Task: estimate the r²SCAN on HSE06 geometries result for Sn on Ga's site next to interstitial H in wurtzite GaN in P63mc (charge +1, spin 1/2, about Cs symmetry, nucleus: Ga with 4 N at 1.93 to 1.96 Å, 3.23 Å from the atom with the most spin, mean of 2 alike) (remark: this charge is never the stable one).
Answer: ⁶⁹Ga nuclear quadrupole coupling eQV_zz/h -7.37 MHz and Voronoi atomic spin population ρ 0.000 electrons